Calculated properties

Compound	Symmetry	Functional	Debye temperature (elastic) [K]
YAlCO	P6₃mc	GGA-PBEsol	666.8